Formula	Symmetry	Case	Theory	Remark	Surface energy [J/m²]	experiment
MnP-type PtSi(001) slab	-	12.0 Å thick layer	PET-OMAD-S (machine-learned potential)	-	1.68	-
polar orthorhombic ZrO2(100) slab	-	8.0 Å thick layer	RPBE	doubtful: it includes the strain energy of another functional's geometry	0.87	ZrO2 (monoclinic, P21/c): mean surface energy 1.9 J/m² (surface enthalpy, derived from calorimetric data)
VW3Ge2Si6(100) slab	C2/m	7.9 Å thick layer	GGA-PBEsol	-	2.33	-
Ba-Al compound BaAl4	I4/mmm	(100) surface, 9.2 Å thick layer	PET-OMAD-S (machine-learned potential)	-	0.79	-
wurtzite InN(10-10) slab	P6_3mc	15.3 Å thick layer	r²SCAN+D3(BJ)-ATM	-	1.59	-
aluminum antimonide AlSb	F-43m	(110) surface, 4.4 Å thick layer	rVV10	-	0.57	-
In(001) slab	Cmce	7.6 Å thick layer	GGA-PBE	doubtful: it includes the strain energy of another functional's geometry	0.17	In (I4/mmm): mean surface energy 0.63 J/m² (generally measured just below melting point)
SrAuSi3	I4mm	(100) surface, 8.8 Å film	r²SCAN	-	0.75	-
Ti-Mo-Pt-Ni compound TiMoPt2Ni2	Cm	(010) surface, 4.1 Å thick layer	r²SCAN	doubtful: it includes the strain energy of another functional's geometry	2.47	-
Co-Al-Pb compound Co2AlPb2	P-3m1	(10-10) surface, 3.5 Å thick layer	LDA	-	1.55	-
Ti-Nb-Al compound TiNbAl4	Amm2	(010) surface, 7.8 Å thick layer	PET-OMat-S (machine-learned potential)	-	1.88	-
Cu-Zn compound CuZn	R-3m	(10-10) surface, 6.0 Å thick layer	SevenNet-l3i5 (machine-learned potential)	-	1.07	-
VW2CN2	Amm2	(010) surface, 8.5 Å film	GGA-PBEsol	-	3.02	-
Ru-Cu-Al compound RuCuAl2	P4/mmm	(110) surface, 8.7 Å thick layer	PET-OMAD-S (machine-learned potential)	-	1.84	-
Co-Rh compound CoRh	P4/mmm	(110) surface, 3.8 Å thick layer	LDA	doubtful: it includes the strain energy of another functional's geometry	3.18	-
barium strontium zirconium oxide BaSrZr2O6	I-42m	(100) surface, 5.8 Å thick layer	rigid-ion Morse (force field)	-	1.78	-
Mn-Co-Ni compound MnCoNi2	F-43m	(110) surface, 5.9 Å thick layer	MACE-MPA-0 (machine-learned potential)	-	1.87	-
ordered Hg0.5Zn0.5Te(11-20) slab	R3m	8.9 Å thick layer	r²SCAN	-	0.19	-
Fe-Ni compound Fe4Ni	C2/m	(100) surface, 17.2 Å thick layer	MACE-MPA-0 (machine-learned potential)	-	2.75	-
L12 AuCu3(111) slab	-	4.4 Å thick layer	PBE+D3(BJ)	doubtful: it includes the strain energy of another functional's geometry	1.79	-
LiAg2	P-3m1	(0001) surface, 20.6 Å film	r²SCAN	doubtful: it includes the strain energy of another functional's geometry	0.74	-
rutile MoO2(100) slab	-	4.7 Å thick layer	SevenNet-0 (machine-learned potential)	-	1.15	-
ordered Al0.75Ga0.25P(010) slab	Cm	5.8 Å thick layer	PBE+D3(BJ)	doubtful: it includes the strain energy of another functional's geometry	1.11	-
rubidium nickel fluoride Rb2NiF6	Fm-3m	(110) surface, 5.9 Å thick layer	GGA-PBEsol	-	0.18	-
Au-Cu compound Au3Cu	P4/mmm	(110) surface, 6.1 Å thick layer	rev-vdW-DF2	doubtful: it includes the strain energy of another functional's geometry	1.34	-
ordered Mg0.2Zn0.8O(100) slab	I-4	10.8 Å thick layer	r²SCAN	doubtful: it includes the strain energy of another functional's geometry	1.89	-
HfSiO4(110) slab	F-43m	11.7 Å thick layer	RPBE	doubtful: it includes the strain energy of another functional's geometry	1.45	-
CoIr2	P-3m1	(0001) surface, 6.4 Å film	WC	doubtful: it includes the strain energy of another functional's geometry	2.19	-
chalcopyrite CuAlTe2(110) slab	-	4.3 Å thick layer	GGA-PBE	-	0.27	-
HfGa2-type TiAl2(001) slab	-	12.2 Å thick layer	r²SCAN+rVV10	doubtful: it includes the strain energy of another functional's geometry	1.91	-
Ga2Al3P3As2(100) slab	Imm2	7.9 Å thick layer	r²SCAN	doubtful: it includes the strain energy of another functional's geometry	0.89	-
CaAl2Si2	P-3m1	(11-20) surface, 4.1 Å film	MACE-MPA-0 (machine-learned potential)	-	0.92	-